Computed values

Compound & Space group & System & Method & Remark & Result \\
\hline
AlN (aluminum nitride) & - & nitrogen interstitial, total spin moment of 1 μB in the -2 charge state and 0 μB in the -3 charge state & r2SCAN + one-dimensional multiphonon theory with HSE06 coupling & one charge is never the lowest (negative U); such values missed their lab check badly, and real capture can be far faster & direct non-radiative multiphonon capture cross-section for electrons at 300 K, defect initially in charge state -2 9.4e-21 cm² \\
bare m-ZrO₂(1̄11) surface & - & N atom (bonded to 2 C and Zr, and to Zr of the surface; one of 3 alike) of intact adsorbed ZrCp(NMe2)3, adsorbed at an areal density of 0.75/nm² & r2SCAN on r2SCAN+rVV10 geometries & - & net Bader charge of the nitrogen atom in the ground state -1.28 e; QTAIM charge of N in the presence of the core hole, including the hole's charge -1.21 e; ΔN_Bader of the adsorbate (core-hole state minus ground state, overestimates charge transfer) 0.20; range of initial-state N 1s core-level shifts among like atoms (max − min) 0.38 eV \\
aqueous cleavage of the Si-O bond of Si(OH)3-OB(OH)2 (a cluster model of borosilicate glass) by F⁻ with NH4⁺ & - & 3 more waters included explicitly, 1 mol dm⁻³ etchant with its components already associated, proceeds associatively & ωB97M-V/C-PCM//B3LYP-D4 & this method missed its lab check; the change with temperature is unreliable & common logarithm of the transition-state theory (TST) rate per bond per second with 1 molar pre-associated etchant at 80 °C 4.0 \\
amorphous InGaZnO₄ with 6.9 OH/nm² & - & band of the torsion of OH bonded to Ga (one mode per cell) at the reacting site before the step O-H* + HfCl4 → O-HfCl3* + HCl, cell area 1.2 nm² & r2SCAN+rVV10 & not checked against measurements; one small patch, and a learned potential made the glass & IIR per cell (E ⊥ surface) 18 km/mol \\
amorphous SiO₂ with a surface OH density of 4.1 nm⁻² & - & reaction O-H* + Zr(NMe2)4 → O-Zr(NMe2)3* + HNMe2 (first ligand exchange), 1.45 nm² supercell & r2SCAN+rVV10 & one patch of a glass that a learned potential made; other bonds change too; the saddle covers only a later part of the step & zero-point correction to the activation barrier (from the start of the path) -0.01 eV; ΔZPE‡ relative to the separated reactants 0.09 eV \\
step Mo(CH₂CHCH₂)₄* + H* → Mo(CH₂CHCH₂)₃* + CH₃CHCH₂* on Mo(110) with a preadsorbed H coverage of 11.4 nm⁻² & - & surface cell area 1.75 nm² & RPBE//rev-vdW-DF2 & the barrier may be too high, as the path starts above the reactants' lowest state; an earlier saddle may be higher; the clean surface's cell may differ in width; the clean surface's value is doubtful & transition-state energy relative to that on the clean surface, both referenced to the gas phase 1.68 eV \\
NiAl (nickel monoaluminide) & Pm3̄m, No. 221 & O at a vacancy of Ni near Ni on Al's site & r2SCAN + defect scattering theory & not checked against measurements & Δρ0/c in the dilute limit 15.8 μΩ cm per at.% \\
iodine transfer from adsorbed MoI₃ to the Si-terminated (101̄1) surface of hexagonal MoSi₂ to form adsorbed MoI₂ & - & - & harmonic transition-state theory on RPBE//rev-vdW-DF2 & the surface itself rearranges; no saddle, as the path falls straight to the products & log10(kf/s⁻¹) at 200 °C 12.4; log10(kf/s⁻¹) at 300 °C 12.4; log10(kf/s⁻¹) at 400 °C 12.4; 300 °C reverse rate constant per site at unit coverages, log10(k/s⁻¹) 7.7 \\
diamond cubic Si & Fd-3m & interstitial Mg, charge +1, spin 1/2, about Td symmetry, nucleus: Si with 4 Si at 2.34 to 2.35 Å, 4.84 Å from the atom with the most spin, mean of 4 alike & r2SCAN on HSE06 geometries & probably depends on the cell's size; sensitive to the k-mesh; the isotropic part lacks core polarization & isotropic HFCC of ²⁹Si -59.3 MHz; anisotropic ²⁹Si hyperfine constant b (A∥ = a + 2b) -1.96 MHz \\
amorphous HfO₂/monolayer MoS₂ stack & - & O atom (bonded to 2 Hf at 1.97 to 1.98 Å with an angle of 102°; 0.0 Å from the defect's centre; 1.2 Å into the amorphous HfO2 from the interface) at an O dangling bond (backed by two Hf) (charge -1; 1.2 Å into the amorphous HfO2 from the interface) in a stack & HSE06 on HSE06+D3(BJ) geometries & one small model of the interface & ground-state IAO charge of O -0.78 e \\
amorphous Ga2O3 & - & O atom (bonded to 3 Ga at 1.85 to 2.00 Å) (the lower in coupling of 2 such), defect-free, quenched sample 5 & r2SCAN with semicore states & such values missed their lab check; a learned potential made the glass & NQCC C_Q for ¹⁷O 5.10 MHz \\
a-InZnO (In:Zn = 5:1) & - & O atom (bonded to 3 In; to 4 In without the defect; 2.00 Å from the defect) at an O vacancy (charge 0; the missing O was bonded to 3 In; nearest metals In at 2.3 Å, In at 2.3 Å, In at 2.4 Å, In at 2.8 Å and In at 3.2 Å) & r2SCAN meta-GGA & such values missed their lab check; a learned potential made the glass & NQCC C_Q for ¹⁷O 4.56 MHz; EFG asymmetry parameter η 0.74 \\
MoO₂Cl₂* → MoO₂Cl* + Cl* on I-precovered, Si-terminated Mo₃Si(110) (5.9 I/nm²) & - & surface cell area 1.35 nm² & rev-vdW-DF2 & this method missed its lab check on clean surfaces' barriers; the barrier may be far too high, as the path may not begin at the reactant's lowest pose; the layer rearranges into a higher form than its reference, and a lower one may exist; it binds differently on the clean surface & transition-state energy relative to that on the clean surface, both referenced to the gas phase 3.05 eV \\
gaseous PS2 & - & name: phosphorus disulfide & binary-encounter-Bethe (BEB) theory on G0W0 levels//ωB97X-D3(BJ) & not checked against measurements & total electron impact ionisation cross-section at 70 eV 11.1 Å²; total electron impact ionisation cross-section at 100 eV 10.2 Å²; total electron impact ionisation cross-section at 200 eV 7.53 Å²; total electron impact ionisation cross-section at 500 eV 4.16 Å²; total electron impact ionisation cross-section at 1000 eV 2.46 Å² \\
4H-silicon carbide & P6₃mc, No. 186 & silicon-site gallium complexed with a vacancy on the carbon sublattice, 4H polytype, charge 0, spin 1/2, on the hexagonal site of Si and the quasi-cubic site of C, about Cs symmetry, nucleus: Si with 3 C at 1.87 to 1.91 Å, 3.19 Å from the atom with the most spin, mean of 2 alike & DD-PBE0 on HSE06 geometries & - & integrated spin magnetization in the atom's Voronoi volume 0.103 electrons \\
a-InGaZnO (In:Ga:Zn = 1:1:4) & - & Zn atom (bonded to 4 O; 2.53 Å from the defect) at interstitial H (charge -1; as a hydroxyl; nearest metals Zn at 2.5 Å, Zn at 2.7 Å, Zn at 2.8 Å, Zn at 2.8 Å and Ga at 3.0 Å) & LAK on r2SCAN geometries & such values missed their lab check; a learned potential made the glass; metals trap two of the electrons, and in HSE06 such forms are almost never as stable as charge +1 & ⁶⁷Zn quadrupole coupling C_Q (eQV_zz/h) 48.8 MHz \\
reaction SiH3N(CH3)2* → N(CH3)2* + SiH3* on Ru/Si-terminated CsCl-type RuSi(110) precovered with 4.1 N(CH3)2 per nm² & - & surface cell area 0.97 nm² & harmonic transition-state theory on rev-vdW-DF2 & this method missed its lab check on clean surfaces' barriers; the saddle has no imaginary mode on a rigid slab; the surface itself rearranges; the layer rearranges into a higher form than its reference, and a lower one may exist; may be too fast, as any rise to the separated fragments isn't counted; further bonds break past the saddle & log10 γ (reaction probability per gas-phase collision with the surface, no blocking by the layer, 300 °C) -14.4 \\
rearranged fluorinated (1̄11)-oriented monoclinic HfO₂ surface with F, after adsorption of 6.1 × 10¹⁴ HF molecules/cm² & - & 1.31 nm² surface cell & r2SCAN+rVV10 & a rebuilt layer, which a real surface needn't reach & shift of the vacuum level from the unmodified surface, relative to the potential deep in the slab -1.49 eV \\
amorphous Ga-Zn oxide (Ga:Zn = 2:1) & - & Ga atom (bonded to 4 O; 3.81 Å from the defect) at interstitial H (charge -1; as a hydroxyl; nearest metals Ga at 2.4 Å, Zn at 2.5 Å, Ga at 2.7 Å, Zn at 2.8 Å and Ga at 2.9 Å) & HSE06 on r2SCAN geometries & such values missed their lab check; a learned potential made the glass; metals trap two of the electrons; includes a lasting rearrangement of the glass & nuclear quadrupole coupling constant C_Q of ⁷¹Ga -18.1 MHz \\
bond cleavage in N₂O* yielding NO* and N* on the (111) facet of Rh after preadsorption of 1.9 C5H4Et per nm² & - & surface cell area 1.57 nm² & rev-vdW-DF2 & - & nitrogen–nitrogen distance in the transition structure (bond being broken) 1.76 Å; absolute value of the transition-state imaginary frequency, frozen slab 65 1/cm; net QTAIM charge on the adsorbate in the transition state -0.82 e; ZPE correction to Ea,fwd -0.03 eV \\
NiSi & Pnma & randomly placed Ga atoms on Si sites, 3.1 per 100 lattice sites, or 6% of the Si sites & r2SCAN on PBEsol geometries & - & density of states at the Fermi level 0.25 states/(eV atom) \\
alpha-alumina & - & aluminum-site gallium complexed with aluminum-site yttrium, charge 0, atom: Y with 6 O at 2.07 to 2.28 Å, part of the defect & r2SCAN meta-GGA & - & net Bader charge on Y in the ground state 2.18 e \\
Al₂O₃-covered Si(001) & - & Si atom (bonded to 4 Si at 2.35 to 2.37 Å; 4.1 Å from the defect's centre; 8.6 Å into the Si from the interface) at interstitial H (charge +1; 7.8 Å into the Si from the interface) in a stack & PBEsol ΔSCF on HSE06 geometries & atoms' shifts narrowly missed their lab check; one small model of the interface; the frozen core made Si's shifts 12% too large in test molecules & ΔBE (Si 2p, same atom, with defect minus without) 0.31 eV; Si 2p ΔBE, initial-state part (with defect minus without, same atom) 0.32 eV; core-hole screening contribution to the Si 2p shift with respect to the same atom in the absence of the defect -0.01 eV \\
reaction Ru(hfac)2(CO)2(g) + 12 O3(g) + 5 H2(g) → Ru(s) + 6 CO2(g) + 6 CO(g) + 12 O2(g) + 12 HF(g) & - & hfac: hexafluoroacetylacetonate & rev-vdW-DF2 & this method missed its lab check, putting depositions too far uphill & electronic contribution to the reaction energy -39.53 eV; Gibbs free energy of reaction at 200 °C and 1 bar partial pressure of each gas -52.86 eV; Gibbs free energy of reaction at 300 °C and 1 bar partial pressure of each gas -55.67 eV; Gibbs free energy of reaction at 400 °C and 1 bar partial pressure of each gas -58.44 eV \\
ordered Hf₀.₅Zr₀.₅O₂ & Pc, No. 7 & hafnium-site strontium complexed with hafnium-site tungsten, polar orthorhombic phase, Hf and Zr in alternate (001) planes, charge +1, spin 1/2, about C1 symmetry, nucleus: O with 1 O at 2.08 Å, 2 Zr at 2.20 to 2.33 Å and 2 Hf at 2.21 to 2.24 Å, 2.08 Å from the atom with the most spin & r2SCAN on HSE06 geometries & this charge is never the stable one & ¹⁷O quadrupole coupling constant -5.23 MHz; integrated spin magnetization in the atom's Voronoi volume 0.352 electrons \\
reactant complex of the gas-phase protolysis Ti(N(CH3)2)2Cl2 + N2H4 → Ti(N(CH3)2)2(NH2NH)Cl + HCl & - & calculated as a singlet & ωB97X-D3(BJ) & - & H-Cl bond distance (bond that forms during the reaction) 2.55 Å; Mayer bond order (MBO) of the H–Cl bond created during the reaction 0.05 \\
a-InGaO (In:Ga = 1:2) & - & Ga atom (neighbours O at 1.82, 1.83, 1.84 and 1.97 Å; nearest metal Ga at 3.07 Å; 2.31 Å from the defect) at interstitial H (charge +1; as a hydroxyl; nearest metals Ga at 2.3 Å, In at 2.6 Å, In at 2.6 Å, Ga at 2.7 Å and Ga at 2.7 Å) & r2SCAN meta-GGA & not checked against measurements; a learned potential made the glass; without the cell's charged background, about 0.2 eV higher per unit of positive charge; with the core hole its sign may differ & Ga 1s binding energy shift in the initial-state approximation, relative to the Ga mean in the pristine film 0.15 eV; initial-state ΔBE(Ga 1s) vs. the same atom without the defect 0.37 eV \\
the reaction Ta(NH3)Cp(CO)4* → Ta(NH3)Cp(CO)3* + CO* on N-terminated ε-TaN(10-11) & - & - & r2SCAN+rVV10//rev-vdW-DF2 & this method puts whole depositions too far uphill & ΔEr (each adsorbed species calculated separately) -2.19 eV \\
intermediate in the gas-phase protonolysis reaction IrF₅I + HI → IrF₄I₂ + HF & - & quartet, reactive bonds: old Ir-F and new H-F only & ωB97X-D3(BJ) & - & distance between the Ir and F atoms whose bond is broken in the reaction 2.26 Å; Mayer bond order of the Ir–F bond broken in the reaction 0.21; distance between the H and I atoms whose bond is broken in the reaction 2.31 Å; Mayer bond order of the H–I bond broken in the reaction 0.21; Ir-I bond distance (bond that forms during the reaction) 4.07 Å; Mayer bond order (MBO) of the Ir–I bond created during the reaction 0.00 \\
gold (111) surface, bare before adsorption, with 20.6 × 10¹⁴ F atoms/cm² adsorbed & - & 0.87 nm² surface cell & rev-vdW-DF2//r2SCAN+rVV10 & a rebuilt layer, which a real surface needn't reach; r2SCAN+rVV10 missed its lab check on level shifts & surface work function 7.64 eV; ΔWF vs. unmodified surface 2.20 eV \\
Si0.5Ge0.5(100)-(2×1), with one Cl on each dimer atom & - & O atom (in OH; bonded to H, and to 2 Si of the surface) of reacted H2O2 (split into 2 × OH (on Si)), coverage 0.82 per nm² & r2SCAN+rVV10 & one random arrangement of the alloy; other products may be lower & oxygen–hydrogen bond length 0.98 Å; length of the shortest bond from oxygen to surface silicon 1.70 Å; maximum O–Si bond distance to the substrate 2.06 Å; Δz above the uppermost heavy atom of the adsorbate-free surface -2.3 Å \\
Pca2_1 ZrO₂ (100) slab in vacuum (6 cation layers) & - & polar axis c, 1×2 cell, bare, 2 In for Zr and 1 O vacancy per 51 Å² cell, dopants in the middle layers & one-shot HSE06 on r2SCAN+rVV10 orbitals and geometries & not checked against measurements; the doped film is only metastable; includes a rearrangement of a face & E_sol(In) per In, bixbyite In₂O₃ absorbed, monoclinic ZrO₂ expelled 0.810 eV per In \\